DFT results

Compound  Space group  Case  Theory  Result
monoclinic YNaAs2O7  C2, no. 5  -  HSE06 hybrid DFT  computed energy gap 5.79 eV
zincblende magnesium selenide  F-43m, no. 216  at 0.5 GPa  DFT (PBEsol)  volume 25.9 Å3/atom
cubic Ba3GeO  Pm-3m, no. 221  -  MACE-MPA-0 (machine-learned potential)  highest Gamma-point phonon wavenumber of the calculated cell 285.2 cm-1
monoclinic CaSr3Cl4Br4  Cm, no. 8  -  DFT (PBEsol)  speed of sound (shear waves, polycrystal) 1.727 km s⁻¹; Debye temperature from elastic wave velocities 183.6 K